DFT results

LuPt₂Si₂ [P4/nmm], neutral Lu self-interstitial, 30 atoms/cell by HSE06 => N(E) within ~0.4 eV of EF 0.267 states/eV per atom
D022 TaPd₃ [I4/mmm], Ag incorporated on the Ta sublattice, on 1 of 9 sublattice sites by r2SCAN => N(E) within ~0.4 eV of EF 0.431 states/eV per atom
Ti₃Cu₄In [P4/mmm], neutral vacancy on the In sublattice, 32 atoms/cell by PBEsol => N(E) within ~0.4 eV of EF 0.941 states/eV per atom, spin polarisation of the electronic states near the Fermi level 5.94 %, net spin magnetization integrated over the cell 6.566 μ_B, largest single-site spin moment (m_max) 0.660 μ_B
DyCuSn [P6₃mc] by PBEsol+U => net spin moment 1.57 μB per atom
Pt₂Se₃Te [Pm], atomically thin sheet, 1-layer-thick film by HSE06+D3(BJ) => theoretical band gap 1.45 eV
Ga2V2O7 [C2/m], (110) surface, 14.6 Å film by HSE06 (remark: doubtful: it includes the strain energy of another functional's geometry) => surface formation energy 0.42 J/m^2
IrRh₄Al₅ [P4/mmm], neutral interstitial H, 40 atoms/cell by HSE12s => N(E) within ~0.4 eV of EF 0.254 states/eV per atom
(10-10) Ca₂Mg₃Ag surface [P6₃/mmc], 15.8 Å thick film by HISS => work function 3.16 eV
CrN [I4/m], Fe substituting for Cr, 1 in 12 by SevenNet-l3i5 (machine-learned potential) (remark: doubtful: it relaxed to a cell whose proportions differ from the given one's by over 8%) => energy of substitution 0.74 eV
(100) Ca₂Au₂Cu surface [Immm], 4.2 Å thick film by TM (remark: doubtful: it includes the strain energy of another functional's geometry) => surface formation energy 1.08 J/m^2
Pd₆Au₅In [Immm] by TASK => N(E) within ~0.4 eV of EF 0.375 states/eV per atom
HfPd₂Cu [Pmmn], Nb incorporated on the Hf sublattice, on 1 of 8 sublattice sites by r2SCAN => energy of substitution 1.27 eV
(100) Pd₂Ni surface [C2/m], 9.8 Å thick film by LDA => work function 5.22 eV
(110) PtPd₄ surface [I4/m], 4.3 Å thick film by HSE06 => N(E) within ~0.2 eV of EF 0.894 states/eV per atom
Zr₆C₂N [P4₂/mnm] by HSE06 (remark: doubtful: it includes the strain energy of another functional's geometry) => E_f -0.93 eV/atom
MgCd₂Zn₂S₅ [Cm] by GAM => effective mass of electrons 0.21 m_e
4Hb-TaS2 [P63/mmc], V substituting for Ta (site 1 of 2), 1 in 12 by rVV10 => N(E) within ~0.4 eV of EF 0.550 states/eV per atom, spin polarisation of the electronic states near the Fermi level 5.45 %, largest single-site spin moment (m_max) 1.305 μ_B
(11-20) RhTeS₂ surface [R-3m], 8.8 Å thick film by HSE06 => N(E) within ~0.2 eV of EF 0.220 states/eV per atom
(10-10) Cd₃S₂Se surface [P6₃mc], 3.6 Å thick film by PBEsol => E_vac − E_VBM 5.60 eV
(010) Sc₄HfN₅ surface [Immm], 4.5 Å thick film by r2SCAN => average nearest-neighbor distance ⟨dNN⟩ 2.133 Å, separation of the film's two opposite outermost atomic planes 2.249 Å, shortest interatomic distance 2.038 Å
Au₃Ga₂Al [Pmmn] by HSE06 => theoretical band gap 0.00 eV
RuCo2PtAl4 [C2/m] by MS-PBEl => N(E) within ~0.4 eV of EF 0.325 states/eV per atom
fergusonite LuNbO₄ by r²SCAN0 => theoretical largest eigenvalue gap in the neighborhood of the Fermi level 6.386 eV, theoretical gap between the highest occupied and lowest unoccupied levels 6.386 eV
TiAlNb₂C₄ [P-1], neutral vacancy on the Ti sublattice, 32 atoms/cell by LDA => N(E) within ~0.4 eV of EF 0.290 states/eV per atom
(11-20) ScZr₂Rh₄Zn surface [R-3m], 11.2 Å thick film by HSE06 => theoretical band gap 0.00 eV
Mg₂BN₂Br, (010) thin film, ca. 10 Å thick, outermost boron exchanged for gallium by HSE06 => theoretical Eg (direct) 3.024 eV
Sc5GeSe5 [C2/m], (100) surface, 11.4 Å film by HSE03 (remark: doubtful: it includes the strain energy of another functional's geometry) => surface formation energy 1.28 J/m^2
AuAg₂In₂ [Fmm2] by r2SCAN => N(E) within ~0.4 eV of EF 0.290 states/eV per atom
TiV₂Cr [P4/mmm] by PBEsol => lowest optical-branch frequency at the BZ center (negative for an imaginary mode) 102.4 cm-1
K₂PbGe₂Se₄ [C2/m] by PBEsol => effective mass of electrons 0.27 m_e
(11-20) TiNbAlN surface [P-6m2], 7.5 Å thick film by PBEsol => surface formation energy 2.47 J/m^2
YScCS [R3m], (11-20) surface, 7.1 Å film by EV93 => electron affinity 2.17 eV